Within HSE, Hf3Zr3Ru4Ir2 (P4/mmm) is found to have a calculated bandgap energy of 0.00 eV.
Within M06-HF, rhombohedral SnWS$_{4}$ (R3m) is found to have a calculated minimum direct energy gap of 4.444 eV.
PICl6 (P-421m) was studied in LDA (remark: doubtful: it includes the strain energy of another functional's geometry), where its ΔH$_{f}$ equals -0.74 eV per atom.
orthorhombic PbZn$_{2}$Se$_{2}$Te (Immm) was studied in GGA-PBEsol, where its cell volume per atom equals 23.5 Å³/atom.